Simulation summary

We ran PBEsol + non-self-consistent spin-orbit coupling on rescaled r²SCAN geometries on a free-standing [2-1-10] NW (diameter 0.48 nm) of tantalum disilicide (TaSi2) [P6_222] (6 atoms per repeat, as Ta2Si4) (remark: partly reconstructed from the ideal cut) and found that its smearing-broadened DOS(E_F) for an in-gap Fermi level is 0.338 states/(eV atom).
We ran LAK on r²SCAN geometries on an O atom (bonded to 2 Ga and 2 Zn; 2.70 Å from the defect) at an O vacancy (charge 0; the missing O was bonded to 1 In and 3 Zn; nearest metals In at 1.4 Å, Zn at 1.7 Å, Zn at 2.1 Å, Zn at 2.4 Å and Ga at 3.7 Å) in amorphous InGaZnO4 cooled from the melt at 270 K/ps (remark: such values missed their lab check; a learned potential made the glass) and found that its nuclear quadrupole coupling constant C_Q of ¹⁷O is -2.38 MHz.
We ran ωB97M-V/SMD//B3LYP-D4 with 12 explicit outer waters and a learned potential's vibrations on the aqueous conversion of [ZnCl2(H2O)2] (tetrahedral, singlet) to [ZnCl2(H2O)4] (octahedral, singlet) (balanced by liquid water) (remark: not checked against measurements; unsure by about 10 kJ/mol) and found that its standard Gibbs free energy change at 25 °C is 9.0 kJ mol⁻¹.
We ran DFT (r2SCAN) on migration of the Si interstitial in corundum (aluminum(III) oxide) (path: the lowest for long-range travel, charge +4) (remark: depends on the cell's size; a rival form or path lies close; not checked against measurements) and found that its lowest eigenvalue of the saddle-point elastic dipole tensor relative to the orientation-averaged ground state (positive for lattice expansion) is 1.2 eV, its middle eigenvalue of ΔP = P_saddle − ⟨P_ground state⟩, with ⟨ ⟩ the average over orientations (positive for lattice expansion) is 9.4 eV and its largest principal value of the saddle-point elastic dipole tensor relative to the orientationally averaged ground-state dipole tensor (positive for lattice expansion) is 17.3 eV.
When the dissociation of adsorbed SiHI into adsorbed SiI and H on Ni/Si-terminated NiSi(010) (b < a < c setting) is calculated with rev-vdW-DF2 (remark: not checked against measurements), the reaction energy for separately adsorbed reactants and products is -0.27 eV.
We ran r²SCAN+rVV10 on the reaction OH* + EtOH → OEt* + H2O (EtOH = ethanol) on amorphous WO3 with 4.1 × 10¹⁴ OH/cm² (model of W native oxide) (1.46 nm² cell) (remark: this method missed its lab check on barriers; one patch of a glass that a learned potential made) and found that its transition-state energy relative to the adsorbed state is 1.41 eV and its apparent barrier (transition state vs. separated reactants) is 0.40 eV.
When an unsupported 2-cation-layer (001) slab cleaved from ferroelectric o-Hf0.5Zr0.5O2 (Pca21) (polar axis c, Hf and Zr in alternate planes, with 2 × (O replaced by 2 F) on each face per 26 Å² cell, faces named by its polarization as cut) is calculated with one-shot HSE06 on r²SCAN+rVV10 orbitals and geometries (remark: not checked against measurements; the film left that phase as it relaxed, and what it became depends on the search), the area-normalized excess energy ΔE/2A (average of both faces, relative to the crystal and free HF and H2O at 0 K) is -1.458 J m-2 and the formation energy relative to bulk monoclinic P21/c and gas-phase HF and H2O at 0 K is -1136.6 meV per cation.
We ran hybrid DFT (HSE06) on wz-AlN with a cation-site Y concentration of 4.17% (stress-free, one quasi-random Al46Y2N48 cell) (remark: the same calculation in r2SCAN+rVV10 missed its lab check) and found that its thickness-extensional coupling factor squared, k_t² is 8.0 %.
When gaseous LaHCl2 (name: dichlorohydridolanthanum) is calculated with PBE0-D3(BJ)//ωB97X-D3(BJ) (remark: not checked against measurements), the vertical ionization potential is 9.34 eV, the AIE is 8.59 eV, the vertical electron affinity is 1.21 eV, the EA_ad is 1.26 eV and the vertical detachment energy of the anion is 1.40 eV.
We ran HSE06-D3(BJ)//r²SCAN+rVV10 on the etch reaction MgF2(s) + HCOOH(g) → MgF(HCOO)(g) + HF(g) of bulk crystalline MgF2 [P42/mnm] (remark: only r2SCAN+rVV10 has a lab check's verdict) and found that its ΔE_overall per atom removed is 3.78 eV.
When a N-on-Ga antisite defect in α-gallium mononitride (net spin 1 μB at charge -1 and 2 μB at charge -2) is calculated with DD-r²SCAN (remark: the spin is unsure; such values missed their lab check), the lattice relaxation energy in charge state -1, starting from the relaxed structure of charge state -2 is 0.80 eV, the S (q = -1, from the q = -2 geometry) is 15, the effective vibrational quantum ħΩ at charge -1 along the generalized coordinate Q between charge states -1 and -2 is 47 meV, the lattice relaxation energy in charge state -2, starting from the relaxed structure of charge state -1 is 0.97 eV, the S (q = -2, from the q = -1 geometry) is 17 and the effective vibrational quantum ħΩ at charge -2 along the generalized coordinate Q between charge states -1 and -2 is 53 meV.
We ran rev-vdW-DF2 on HCOO on CO-precovered Rh(111) (6.0 CO/nm²) (1.01 nm² cell) and found that its net QTAIM charge on the adsorbate is -0.44 e, its work-function difference between the surface with and without the adsorbate is -0.38 eV and its ω_max of the adsorbate (harmonic) is 2977 cm⁻¹.
When the Ca adatom on the terminating Si layer of the R-3m CaSi2(0001) slab (ideal cut, lowest-energy termination) is calculated with DFT (r2SCAN) (remark: this method missed its lab check on pure metals' adatoms; this ideal face wouldn't be stable in equilibrium), the migration barrier is 0.40 eV.
When the third transition state in the aqueous cleavage of the Si-O bond of SiF3-OSi(OH)F2 (a cluster model of SiO2) by H3PO4 (3 further explicit waters, etchant at 1 mol/L, associative path; at this point: Si-O breaks and H transfer) is calculated with B3LYP-D4/C-PCM, the length of the Si–O bond to the leaving group is 3.213 Å and the magnitude of the imaginary vibrational frequency is 46 cm⁻¹.
We ran BEEF-vdW on rescaled rev-vdW-DF2 geometries on Sb-doped stepped Mo(321) (one substitutional dopant in the top plane) (remark: the same calculation in rev-vdW-DF2 missed its lab check on pure metals) and found that its E_form(Sb_Mo) with respect to SbH3(g) − 3/2 H2(g) and solid Mo is -3.74 eV and its solute segregation energy (zero at the corresponding site 4.0 Å deep, negative where this site is more stable) is -3.23 eV.
When HfCl4 adsorbed on a full inhibitor layer of benzenethiol (bound by PhSH + NH2* → C6H5S* + NH3; 3.4 per nm²), less one molecule per cell, on a-Si3N4 slab terminated by NH2 (4.3 nm⁻²) and NH (4.3 nm⁻²) (1.16 nm² cell) is calculated with r²SCAN+rVV10 (remark: not checked against measurements; one patch of a glass that a learned potential made; the slab has a lower form), the molecular E_ads, negative for exothermic adsorption is -1.36 eV.
We ran r²SCAN+rVV10 on COS(ads) on clean W(110) (coverage 0.88 per nm², reacted: split into CO (on W) and S (on W), 1 S-C bond opened) (remark: this method missed its lab check; other products may be lower) and found that its adsorption energy with surface reaction, referenced to the gas-phase molecule (exothermic negative) is -5.11 eV.
We ran RPBE//rev-vdW-DF2 on the dissociation of star-shaped C4* into CCC* and C* on Si-terminated CoSi2(111) (star-C4: three bare carbon atoms around a fourth) (remark: not checked against measurements; the surface itself rearranges) and found that its reaction energy for separately adsorbed reactants and products is 0.25 eV.
When P42/nmc tetragonal HfO2 containing 12.5% titanium on the metal sites (clamped to the polar phase's (001) plane at -2% biaxial strain, in its own lowest orientation, one quasi-random Hf28Ti4O64 cell) is calculated with r²SCAN+rVV10 (remark: not checked against measurements; the tetragonal cell is distorted, and is tetragonal only on average), the shortest pseudocubic lattice parameter is 4.878 Å, the middle pseudocubic lattice parameter is 5.108 Å and the longest pseudocubic lattice constant is 5.263 Å.
When an O atom (neighbours In at 2.08 Å (which has 6 O), In at 2.17 Å (6 O), In at 2.17 Å (5 O), In at 2.63 Å (5 O); 2.7 Å from the defect) at interstitial H (charge -1; as H on metal; nearest metals In at 1.8 Å, In at 2.0 Å, Ga at 2.8 Å, In at 3.0 Å and In at 3.6 Å) in indium gallium oxide (amorphous, 1 In per 2 Ga) is calculated with HSE06 on r²SCAN geometries (remark: such values missed their lab check; a learned potential made the glass; usually not the lowest form at this charge; includes a lasting rearrangement of the glass), the nuclear quadrupole coupling constant C_Q of ¹⁷O is -2.71 MHz and the η_Q is 0.64.
We ran ωB97X-D3(BJ) on gaseous VO(OMe)2⁻ (triplet, anion of: dimethoxooxovanadium) and found that its smallest vanadium–oxygen internuclear separation (central atom to ligand) is 1.626 Å, its largest V–O separation between centre and ligand is 1.905 Å, its smallest ∠(O–V–O) is 114 deg and its widest O–V–O angle is 124 deg.
When SnS-structured monolayer GeS (at +4% biaxial strain, relaxed from a polar start) is calculated with DFT (LDA) (remark: not checked against measurements), the calculated VBM–CBM gap is 1.57 eV.
We ran r²SCAN+rVV10 on one Mo atom on free-standing monolayer 1T-TiS2 with one S vacancy in the upper face (at its deepest site) and found that its out-of-plane position relative to the sheet center plane is 1.17 Å, its Bader charge on the Mo atom is 0.94 e, its local magnetic moment on the Mo atom from Hirshfeld partitioning is 0.00 μB, its total magnetic moment is 2 μB, its closest Mo–S distance is 2.31 Å and its closest Mo–Ti distance is 2.54 Å.
We ran r²SCAN+rVV10 on the etch step (*O)2Si(CH3)2 + HCl(g) → (*O)SiCl(CH3)2 + *OH (HCl breaking the Si-O back bond) on a-SiO2 with Si-CH3 species at an areal density of 4.1 nm⁻² (at the Si that starts bonded to O at 1.64, O at 1.65, C at 1.84 and C at 1.85 Å, whose 1.65 Å bond breaks, 1.45 nm² cell) (remark: one patch of a glass that a learned potential made; one site of one small amorphous model; charges from the smooth valence density) and found that its Σq_Bader (gas-derived atoms, TS) is -0.06 e.
We ran RPBE on rescaled r²SCAN geometries on one boron atom captured by a single vacancy in elemental ruthenium (Ru) [P6_3/mmc] (remark: not checked against measurements) and found that its log10 of the vacancy-to-host-atom ratio at which half of the boron is trapped at 100 °C is -23.6, its log10 of the vacancy-to-host-atom ratio at which half of the boron is trapped at 400 °C is -13.9 and its log10 of the vacancy-to-host-atom ratio at which half of the boron is trapped at 800 °C is -9.4.
When a free-standing 1.31 nm diameter [100] nanowire of Ag [Fm-3m] (32 atoms per repeat, 300 K, current along the wire) is calculated with PBEsol on rescaled r²SCAN geometries (remark: not checked against measurements), the Sharvin conductance at a Fermi-level offset of -0.2 eV is 10.7 G₀, the Sharvin conductance at a Fermi-level offset of -0.1 eV is 11.1 G₀, the Sharvin conductance at a Fermi-level offset of +0.1 eV is 14.0 G₀ and the Sharvin conductance at a Fermi-level offset of +0.2 eV is 13.0 G₀.
When the gas-phase dissociative electron attachment e⁻ + AlMe(SiMe3) → Al(SiMe3)⁻ + CH3 is calculated with PBE0-D3(BJ)//ωB97X-D3(BJ) (remark: not checked against measurements), the thermodynamic energy threshold E_thr at 0 K is 1.63 eV.
We ran r²SCAN + SOC on Nb2OsB2 [P4/mnc] (r2SCAN structure) and found that its Sharvin conductance per unit area through the (001) plane is 0.396 ×10¹⁵ S/m², its Sharvin conductance per unit area through the (100) plane is 0.348 ×10¹⁵ S/m², its Sharvin conductance per unit area through the (110) plane is 0.346 ×10¹⁵ S/m², its Sharvin conductance per unit area through the (101) plane is 0.385 ×10¹⁵ S/m² and its Sharvin conductance per unit area through the (111) plane is 0.375 ×10¹⁵ S/m².
When CHCHCHCHCHC on Al-terminated γ-TiAl(110) is calculated with r²SCAN+rVV10//rev-vdW-DF2 (remark: the same calculation in rev-vdW-DF2 missed its lab check; the slab's lower magnetic state isn't used), the formation energy ΔE_f with respect to gaseous CH4 and H2 is 7.12 eV.
When V_N defect in the interface region of Al2O3 on GaN(0001) (1.5 Å into the GaN from interface 1, the Ga face, (0001), of GaN against Al2O3) is calculated with DFT (r2SCAN) (remark: one site in one model; a metastable level in HSE06; the defect moves or rebonds away from this site; includes a wider rearrangement of the stack; the same calculation in HSE06 missed its lab check), the thermodynamic charge-state transition energy (+3/+2) from the valence band top of GaN is 1.34 eV and the thermodynamic charge-state transition energy (+2/+1) from the valence band top of GaN is 0.40 eV.
We ran DFT (r2SCAN) on N-doped 4H-SiC (P6₃mc, 1.56% of C sites substituted, 7.6×10²⁰ cm⁻³) (periodic array of neutral dopants, site beside 4 Si (quasi-cubic), at the undoped r2SCAN lattice, site symmetry 3m, no spin-orbit coupling) (remark: not checked against measurements; another form is close in energy, and other methods may prefer it) and found that its ΔE_VBM (doped minus undoped, host cores aligned) is -0.026 eV, its unfolded spectral weight of the valence band maximum is 97 %, its nitrogen character of the valence band edge is 0.4 %, its host-core-aligned shift of the conduction band minimum (CBM) with doping is -0.082 eV, its unfolded weight at the conduction band edge E_c is 95 % and its N character of the CBM is 1.9 %.
When the gas-phase reaction WCl2(NMe2)4 → WCl2(NMe2)3 + NMe2 is calculated with PBE0-D3(BJ) (remark: not checked against measurements), the bond strength as the dissociation enthalpy at T = 298 K is 170.6 kJ mol⁻¹ and the ΔrS(298 K, 1 bar) is 207 J/(mol K).